Computed values

- ordered Sb2Se1.5S1.5 (Pmn2_1, orthorhombic): r²SCAN (remark: doubtful: it includes the strain energy of another functional's geometry) energy relative to the composition-weighted average of Sb2Se3 and Sb2S3 in their Pnma forms 4.927 meV atom⁻¹
- ordered Sb2Se0.75S2.25 (Pm, monoclinic): LDA (remark: doubtful: it includes the strain energy of another functional's geometry) energy relative to the composition-weighted average of Sb2Se3 and Sb2S3 in their Pnma forms 1.285 meV atom⁻¹
- ordered Sb2Se0.25S2.75 (Pm, monoclinic): PBE0 (remark: doubtful: it includes the strain energy of another functional's geometry) energy relative to the composition-weighted average of Sb2Se3 and Sb2S3 in their Pnma forms 3.683 meV atom⁻¹